PET-MAD, on structures that it relaxed and DFT didn't gives the tetragonal RuFeGe3(112) surface (P-4c2) (remark: on (112), with the saddle 0.66 eV below the gas) an E_a(H2(g) dissociative adsorption, MLIP//MLIP) of 0.00 eV.

a fit to the RPA's screening (on r2SCAN's bands) predicts that LuCuSe2 (C2/m) has an inverse screening radius of 1.28 Å⁻¹.

a fit to the RPA's screening (on r2SCAN's bands) predicts that orthorhombic Be2Cu3B3Te8 (P2221) has an inverse screening radius of 1.24 Å⁻¹.

DFT (r2SCAN) predicts that the cubic Cr4FeZnO8(001) surface (F-43m) has a surface formation energy of 1.65 J/m2.

DFT (r2SCAN) predicts that tetragonal PdHfLi (I4mm) has a calculated E_gap of 0.00 eV.

DFT (PBEsol) gives tetragonal Al5Pd2 (I4/mmm) a calculated E_gap of 0.00 eV.

DFT (r2SCAN) gives tetragonal Zn2CdMgS4 (I-4) a V/N of 21.7 Å³ per atom.

r2SCAN+rVV10 predicts that NaNbTe2 (P63/mmc) has a formation energy of -0.75 eV/atom.